Simulation summary

W4SO7 (R3) | PBEsol | DOS near EF (about ±0.4 eV): 0.489 states/eV per atom
Mo4CoNi3Si4 (Pm) | r2SCAN | DOS near EF (about ±0.4 eV): 0.719 states/eV per atom
tetragonal Ni9Co2Mn (P4/mmm) | optB88-vdW | DOS near EF (about ±0.4 eV): 1.248 states/eV per atom | spin polarization P close to the Fermi level: -55.31 % | maximum local spin moment: 3.248 μB
tetragonal TiW3Zr2C6 (P4mm) | SG4 | DOS near EF (about ±0.4 eV): 0.374 states/eV per atom
trigonal Ti2NiCo6Si2 (P3m1) | r2SCAN | DOS near EF (about ±0.4 eV): 0.907 states/eV per atom
orthorhombic AlPt2 (Pmma) | r2SCAN | DOS near EF (about ±0.4 eV): 0.235 states/eV per atom
La5Cd2Sn (I4/mcm) | PBEsol | DOS near EF (about ±0.4 eV): 1.256 states/eV per atom
rhombohedral Sn3Bi2Sb6 (R3m) | vdW-DF3-opt1 | DOS near EF (about ±0.4 eV): 0.396 states/eV per atom
rhombohedral Pd7Ta6 (R-3m) | r2SCAN | DOS near EF (about ±0.4 eV): 0.922 states/eV per atom | polycrystalline shear modulus in the Voigt-Reuss-Hill approximation: 76.06 GPa | VRH Young's modulus: 204.8 GPa | elastic stiffness constant C11: 364.9 GPa | elastic stiffness constant C12: 166.4 GPa | elastic stiffness constant C13: 139.8 GPa
Hf3NbO8 (P-4m2), -0.75% biaxial strain in the (001) plane | rev-vdW-DF2 (remark: doubtful: the average over energy may be far from the value at the Fermi level itself, and can even change the other way) | DOS near EF (about ±0.4 eV): 0.313 states/eV per atom
trigonal AuNiBa6 (P-31c), +1.5% shear strain between [1-100] and [0001] | HSE06 | DOS near EF (about ±0.4 eV): 0.762 states/eV per atom | E_strained − E_unstrained: 0.263 meV atom⁻¹ | shearing stress (τ): 0.109 GPa
Al6N3P2As (Pmm2), at 8 GPa | rMS-RPBEl | DOS near EF (about ±0.4 eV): 0.109 states/eV per atom
orthorhombic NiMnSrGe2 (F222), I-4m2 order | r2SCAN | DOS near EF (about ±0.4 eV): 0.479 states/eV per atom | spin polarization P close to the Fermi level: 24.15 % | maximum local spin moment: 3.636 μB
orthorhombic Ti5Co6Nb (Cmmm) | r2SCAN (remark: doubtful: the average over energy may be far from the value at the Fermi level itself, and can even change the other way) | DOS near EF (about ±0.4 eV): 0.661 states/eV per atom
GeSi4C2 (R3m), +1% biaxial strain in the (0001) plane | HSE06 | DOS near EF (about ±0.4 eV): 0.115 states/eV per atom | E_strained − E_unstrained: 1.815 meV atom⁻¹ | average of the two in-plane principal stresses (tension taken as positive): 1.998 GPa
tetragonal Ir3Pd3Ta2Mg4 (P4/mmm) | rev-vdW-DF2 | DOS near EF (about ±0.4 eV): 0.540 states/eV per atom